Computed values

[HSE06] Si dangling bond (O_3≡Si•) near the nitrided SiO2/Si(001) interface, 5.9 Å from interface 1 on the amorphous SiO2 side, E_F at the valence-band top of Si, relative to molecular H2 (remark: one site in one model; not checked against measurements): E_form(q = +1) with respect to the H-passivated site = 1.66 eV, E_form(q = 0) with respect to the H-passivated site = 1.84 eV, E_form(q = -1) with respect to the H-passivated site = 3.69 eV